| Compound | Space group | Theory | Result |
|---|---|---|---|
| Sc3AuGa5 | P-62m | DFT (r2SCAN) | stiffness coefficient c<sub>11</sub> 172 GPa; stiffness coefficient c<sub>12</sub> 59.2 GPa; stiffness coefficient c<sub>13</sub> 71.2 GPa; stiffness coefficient c<sub>33</sub> 172 GPa; stiffness coefficient c<sub>44</sub> 83.0 GPa |
| La5CoAu2 | Pbam | DFT (r2SCAN) | worst-axis ρ<sub>0λ</sub> 32.6 ×10⁻¹⁶ Ω m² |